Calculations on tetragonal Mg₃BN₃ (P4/mmm) (P = 12 GPa) with HSE06 yield a calculated smallest direct gap of 1.510 eV. With GGA-PBEsol, we obtain for tetragonal Lu₂Ga (I4/mmm) a formation energy per atom of -0.39 eV per atom. Calculations on monoclinic BaSr₃Ca₂S₆ (Cm) with GGA-PBEsol yield a directionally averaged hole effective mass (harmonic mean) of 0.504 m_0, a Hill shear modulus of 33.93 GPa, a Young's modulus E in the Hill approximation of 84.17 GPa, a highest Gamma-point phonon wavenumber of the calculated cell of 285.1 1/cm, a ΔH_mix relative to Ba₂CaS₃ (P-3m1) and Sr₂CaS₃ (P-3m1) of 6.969 meV/atom and a Poisson's ratio ν_H in the Hill approximation of 0.240. With MS1, we obtain for CdZnS2 (P-4m2) (-0.8% uniaxial strain along [001]) a volume per atom of 22.6 Å³/atom. Calculations on rhombohedral InGeSb₂ (R-3m) with r²SCAN yield a volume per atom of 26.1 Å³/atom. Calculations on LiScAuIn (F-43m) with GGA-PBEsol (remark: doubtful: the gap is so narrow that the bands may be inverted) yield a directionally averaged hole effective mass (harmonic mean) of 0.379 m_0. With r2SCAN+rVV10, we obtain for Sn2As2Te5 (P-3m1) (remark: doubtful) a frequency of the lowest Γ-point optical mode (negative values denote imaginary frequencies) of -39.79 1/cm. With BEEF-vdW, we obtain for monoclinic VB₃ (C2/m) a volume per atom of 7.8 Å³/atom. With HSE06, we obtain for monoclinic HfSSe (C2/m) (in the PtSSe lattice) a calculated smallest direct gap of 1.056 eV. Calculations on tetragonal Ba₂Bi₂O₅ (P4/mmm) with r²SCAN yield a volume per atom of 18.1 Å³/atom. Calculations on rhombohedral Ag₂CdGeCl₆ (R3) (in the Ag₂PbGeCl₆ lattice) with HSE06 yield a calculated energy gap of 3.69 eV. With MACE-MPA-0 (machine-learned potential), we obtain for hexagonal K₂NaBi (P6₃/mmc) a frequency of the lowest Γ-point optical mode (negative values denote imaginary frequencies) of 30.75 1/cm. With SCAN+rVV10, we obtain for cubic La₄N₃ (Pm-3m) a DOS within ~0.2 eV of E_F of 0.316 states/eV per atom. With PET-OMat-S (machine-learned potential), we obtain for monoclinic Hg₂MgSeTe₂ (Cm) a Hill shear modulus of 13.08 GPa, a Young's modulus E in the Hill approximation of 34.95 GPa, a Poisson's ratio ν_H in the Hill approximation of 0.336, a longitudinal wave speed c_L in a polycrystal of 2.919 km s⁻¹, an aggregate shear-wave velocity V_S of 1.450 km s⁻¹ and a θ_D from elastic constants of 149.8 K. With PET-MAD-S 1.6 (machine-learned potential), we obtain for rhombohedral Na₂ScInBr₆ (R3) a formation energy per atom of -1.75 eV per atom. Calculations on tetragonal Mg₄RhCu (I422) with HSE06 yield a DOS within ~0.2 eV of E_F of 0.188 states/eV per atom.